Calculated properties

Compound & Symmetry & Method & Remark & Formation energy [eV/atom] & experimental value \\
\hline
CsKS & R-3m & PBEsol+D3(BJ) & - & -1.20 & - \\
ordered Sn$_{0.5}$Ge$_{0.25}$Si$_{0.25}$ & I2$_{1}$2$_{1}$2$_{1}$ & DFT-PBEsol & - & 0.08 & - \\
epsilon-cobalt monosilicide & - & AM05 & doubtful: it includes the strain energy of another functional's geometry & -0.80 & formation enthalpy -100 kJ/mol (298 K) \\
GaZn$_{2}$Cd & P4/mmm & PET-MAD-S 1.6 (machine-learned potential) & - & 0.11 & - \\
Mo$_{3}$TaCN$_{3}$ & P3m1 & DFT-PBEsol & - & -0.25 & - \\
TaLa$_{2}$NaSO$_{5}$ & Pc & MACE-MPA-0+D3(BJ) (machine-learned potential) & - & -3.02 & - \\
CuGaSe2 & P42/m & DFT-r2SCAN & - & -0.42 & CuGaSe2 (I-42d): formation enthalpy -316.6 kJ/mol \\
Ga$_{2}$Ti$_{5}$ZrN$_{2}$ & Amm2 & DFT-HSE06 & - & -1.14 & - \\
LuNbS4 & P2/c & optB88-vdW & doubtful: it includes the strain energy of another functional's geometry & -1.49 & - \\
Mg6GeO8 & Fm-3m & DFT (LDA) & doubtful: it includes the strain energy of another functional's geometry & -2.94 & - \\
HfSiC$_{2}$ & P6$_{3}$mc & DFT-PBEsol & - & -0.02 & - \\
ZnRhSr$_{2}$ & R3m & DFT-HSE06 & - & -0.39 & - \\
Sn$_{3}$CuO$_{4}$ & Pmm2 & rVV10 & - & -1.19 & - \\
Cu$_{2}$CaBaP$_{2}$ & P$\bar{3}$m1 & DFT (LDA) & - & -0.87 & - \\
SrMoO4 & P21/m & r2SCAN+rVV10 & doubtful: it includes the strain energy of another functional's geometry & -2.75 & SrMoO4 (I41/a): formation enthalpy -370.3 kcal/mol (298 K) \\
RuCa$_{2}$N$_{2}$ & I4/mmm & DFT-HSE06 & doubtful: it includes the strain energy of another functional's geometry & -0.62 & - \\
In$_{3}$AgLa$_{2}$ & Cm & DFT-HSE06 & - & -0.61 & - \\
IrNb$_{8}$ & I4/mmm & DFT-r2SCAN & - & -0.21 & - \\
InCuNiHf & F$\bar{4}$3m & DFT-PBEsol & - & -0.34 & - \\
ZnSiO$_{3}$ (zinc metasilicate) & Amm2 & DFT-r2SCAN & - & -2.38 & ZnSiO3 (phase not stated): formation enthalpy -1260 kJ/mol (298 K) \\
KAlH2 & Cmcm & LAK & doubtful: it includes the strain energy of another functional's geometry & -0.29 & - \\
LaScNi2Sn2 & P-3m1 & DFT-HSE06 & - & -0.76 & - \\
GaZn$_{2}$AuLa & I$\bar{4}$m2 & DFT-r2SCAN & - & -0.54 & - \\
InLi$_{2}$RbBr$_{6}$ & R$\bar{3}$ & DFT (LDA) & doubtful: it includes the strain energy of another functional's geometry & -1.58 & - \\
Ca2PdCuAl4 & Amm2 & DFT-PBEsol & - & -0.51 & - \\
Au2In3 & P-3m1 & DFT (LDA) & - & -0.19 & - \\
Sb$_{3}$GaAlAs$_{5}$ & Cm & DFT-PBEsol & - & -0.02 & - \\
SnIn$_{5}$Sb$_{3}$Te & P1 & optB86b-vdW & doubtful: it includes the strain energy of another functional's geometry & -0.07 & - \\
Zn$_{4}$Sr$_{2}$Ba$_{2}$Si$_{3}$Ge & I4mm & DFT (LDA) & - & -0.45 & - \\
AlGa$_{2}$AgLa & I$\bar{4}$m2 & DFT-PBEsol & - & -0.55 & - \\
Zn$_{3}$LiZr$_{4}$ & P4/mmm & DFT-HSE06 & doubtful: it includes the strain energy of another functional's geometry & -0.13 & - \\
Al$_{2}$In$_{3}$N$_{4}$Sb & R3m & DFT-HSE06 & - & -0.30 & - \\